an As dangling bond (backed by two Ga and one As) with added F near the interface of Al2O3 on As-terminated GaAs(001), 1.2 Å into the GaAs from interface 2, the lower As-terminated (001) face of GaAs against Al2O3; r2SCAN (remark: one site in one model; the site was built around H, so may be tight; a lower structure may be missing; the passivant doesn't stay bonded at the defect; the defect moves or rebonds away from this site; not checked against measurements); Eb,F (positive if bound) w.r.t. interstitial F 8.9 Å into GaAs at EF = EV(GaAs) 1.44 eV